AM05 gives PdTa (space group P4/nmm, No. 129) a D(E) averaged from about 0.4 eV below to about 0.4 eV above E_F of 0.622 states/eV per atom.
N12 gives In substituting for Ga in Hf2GaC (space group P63/mmc) (1 in 8) a D(E) averaged from about 0.4 eV below to about 0.4 eV above E_F of 0.314 states/eV per atom.
BEEF-vdW predicts that NiRh3Ca2 (space group R-3m, No. 166) has a D(E) averaged from about 0.4 eV below to about 0.4 eV above E_F of 0.912 states/eV per atom.
HSE06 gives N replacing C (site 1 of 4) in Nb3Ta5C8 (space group R-3m, No. 166) (N doping level: 12.5%) a D(E) averaged from about 0.4 eV below to about 0.4 eV above E_F of 0.278 states/eV per atom.
HSE06 predicts that a neutral W vacancy defect in CoRh2W (space group Ama2, No. 40) (periodic cell with 32 atoms) has a D(E) averaged from about 0.4 eV below to about 0.4 eV above E_F of 0.349 states/eV per atom, a spin polarization near the Fermi level of -10.14 %, a total magnetization of the cell of 13.4 Bohr magnetons and a max. atomic spin moment m_s of 2.139 Bohr magnetons.
r2SCAN+rVV10 gives Ga replacing Pb in RuTaPb2O6 (space group R-3, No. 148) (substituted fraction x = 1/6) a D(E) averaged from about 0.4 eV below to about 0.4 eV above E_F of 0.267 states/eV per atom, a spin polarization near the Fermi level of -93.46 %, a total magnetization of the cell of 4 Bohr magnetons and a max. atomic spin moment m_s of 0.890 Bohr magnetons.
rVV10 predicts that vanadium replacing Ta (site 2 of 2) in WNbTa2S8 (space group P3m1, No. 156) (substituted fraction x = 1/6) has a D(E) averaged from about 0.4 eV below to about 0.4 eV above E_F of 0.456 states/eV per atom, a spin polarization near the Fermi level of -5.31 %, a total magnetization of the cell of 2.505 Bohr magnetons and a max. atomic spin moment m_s of 1.213 Bohr magnetons.
r2SCAN gives the neutral O interstitial in HfCo2CSi (space group Cmcm, No. 63) (periodic cell with 30 atoms) a D(E) averaged from about 0.4 eV below to about 0.4 eV above E_F of 0.657 states/eV per atom.